{"formula": "Hg2CdSe2Te", "sg": "Cmc21, orthorhombic", "xc": "HSE06", "theoretical smallest direct gap [eV]": 0.448, "hole mass (harmonic mean over directions) [m_e]": 0.170}